First-principles data

1. Tc-doped 2H-MoTe2 (P63/mmc) with 4.17% of Mo sites substituted (5.4×10²⁰ cm⁻³), bulk layered material, dopants in the neutral charge state, periodically repeated, pristine-host r2SCAN+rVV10 cell, C2v (mm2) point symmetry at the dopant site, without SOC: LAK on r2SCAN+rVV10 geometries (remark: not checked against measurements; another form is close in energy, and other methods may prefer it) dopant scattering potential for electrons (rms matrix element times cell volume, between states 0.59 Å⁻¹ apart and 0.02 eV from the band edge) 54 eV Å³